DFT results

crystal, space group, theory, remark, result
matlockite-type BaClF, P4/nmm, r2SCAN, without LO-TO splitting, highest phonon wavenumber at q = 0 (without LO–TO splitting) 284 1/cm
BaBeGeO4, Cm, r2SCAN, -, average distance from the Ge site to its 4 nearest neighbors 1.748 Å
Cl2F2KV, P4/mmm, PET-OMat-S (machine-learned potential), without LO-TO splitting, highest phonon wavenumber at q = 0 (without LO–TO splitting) 462 1/cm
O2TeY2, I4/mmm, HSE06, -, V/N 19 A^3/atom